ZrPtAl [P-62m] by r2SCAN → electronic density of states N(EF) with SO coupling 0.63 per eV per atom, atomization energy per atom with SOC 5.92 eV per atom
La6Bi2AsTe3 [No. 12] by r²SCAN+rVV10 → electronic density of states N(EF) with SO coupling 0.43 per eV per atom
Co5Pt [P4/mmm] by r2SCAN → electronic density of states N(EF) with SO coupling 0.79 per eV per atom, atomization energy per atom with SOC 4.72 eV per atom
Sc8AsP3Te3 [R-3m] by r2SCAN → electronic density of states N(EF) with SO coupling 0.50 per eV per atom